{"compound": "gas-phase ligand-exchange reaction Pt(CH₃)₂F₄ + Al(CH₃)₃ → Pt(CH₃)₃F₃ + Al(CH₃)₂F", "method": "PBE0-D3(BJ)//ωB97X-D3(BJ)", "remark": "not checked against measurements", "activation enthalpy ΔH‡ at 298 K for the singlet pathway from isolated reactants [kJ/mol]": 31.8}
{"compound": "the gas-phase abstraction Cu(acac)2 + O → Cu(CH3C(O)CHC(CH2)O)(acac) + OH", "system": "acac: acetylacetonate", "method": "PBE0-D3(BJ)//ωB97X-D3(BJ)", "remark": "the same calculation in ωB97M-V missed its lab check on activation energies", "298 K activation enthalpy along the spin-quartet route from the free reactants [kJ/mol]": -2.3}
{"compound": "the gas-phase ligand exchange TiI4 + GeH4 → TiHI3 + GeH3I", "method": "PBE0-D3(BJ)//ωB97X-D3(BJ)", "remark": "not checked against measurements", "activation enthalpy ΔH‡ at 298 K for the singlet pathway from isolated reactants [kJ/mol]": 111.6}
{"compound": "gas-phase abstraction reaction of SiCl(CH₃)₃ with NH₂ to give SiCl(CH₂)(CH₃)₂ and NH₃", "method": "PW6B95-D3(BJ)//ωB97X-D3(BJ)", "remark": "the same calculation in ωB97M-V missed its lab check on activation energies", "activation enthalpy at 298 K relative to the separated reactants on the doublet surface [kJ/mol]": 24.5}
{"compound": "gas-phase oxidative addition Mo(EtCp)2 + Si2H6 → Mo(EtCp)2(SiH3)2", "method": "ωB97M-V//ωB97X-D3(BJ)", "remark": "this method missed its lab check on activation energies", "TS enthalpy relative to isolated reactants (triplet surface, T = 298 K) [kJ/mol]": 42.6}
{"compound": "the gas-phase addition WOCl4 + HBr → W(OH)BrCl4", "method": "PW6B95-D3(BJ)//ωB97X-D3(BJ)", "remark": "not checked against measurements", "activation enthalpy ΔH‡ at 298 K for the singlet pathway from isolated reactants [kJ/mol]": 80.8}
{"compound": "the gas-phase protolysis In(CH3)2(NH2) + NH3 → In(CH3)(NH2)2 + CH4", "method": "PW6B95-D3(BJ)//ωB97X-D3(BJ)", "remark": "the same calculation in ωB97M-V missed its lab check on activation energies", "activation enthalpy ΔH‡ at 298 K for the singlet pathway from isolated reactants [kJ/mol]": 92.2}
{"compound": "gas-phase abstraction reaction of RhCl(CO)₂ with GeH₃ to give Rh(CO)₂ and GeH₃Cl", "method": "CCSD(T)//ωB97X-D3(BJ)", "remark": "the same calculation in ωB97M-V missed its lab check on activation energies; the saddle lies below the separated products; its basis overbinds saddles with such heavy atoms, so the barrier is probably too low", "activation enthalpy at 298 K relative to the separated reactants on the doublet surface [kJ/mol]": -83.8}
{"compound": "gas-phase ligand-exchange reaction SiF₄ + SiH(CH₃)₃ → SiHF₃ + SiF(CH₃)₃", "method": "r2SCAN-D4//ωB97X-D3(BJ)", "remark": "not checked against measurements", "activation enthalpy ΔH‡ at 298 K for the singlet pathway from isolated reactants [kJ/mol]": 134.3}
{"compound": "the gas-phase abstraction Ti(N(CH3)2)2Cl2 + H → Ti(N(CH3)2)2Cl + HCl", "method": "PBE0-D3(BJ)//ωB97X-D3(BJ)", "remark": "the same calculation in ωB97M-V missed its lab check on activation energies; a lower saddle may exist", "activation enthalpy at 298 K relative to the separated reactants on the doublet surface [kJ/mol]": 37.4}
{"compound": "gas-phase abstraction reaction of Si(CH₃)₄ with CH₃ to give Si(CH₂)(CH₃)₃ and CH₄", "method": "r2SCAN-D4//ωB97X-D3(BJ)", "remark": "the same calculation in ωB97M-V missed its lab check on activation energies", "activation enthalpy at 298 K relative to the separated reactants on the doublet surface [kJ/mol]": 37.1}
{"compound": "the gas-phase protolysis Hf(NH2)I3 + NH3 → Hf(NH2)2I2 + HI", "method": "PW6B95-D3(BJ)//ωB97X-D3(BJ)", "remark": "the same calculation in ωB97M-V missed its lab check on activation energies; the saddle lies below the separated products", "activation enthalpy ΔH‡ at 298 K for the singlet pathway from isolated reactants [kJ/mol]": 62.6}